Calculations on In3 Ir1 Pd2 Y3 (P-62m) with DFT-r2SCAN yield a density of states at the Fermi level of 0.72 per eV per atom.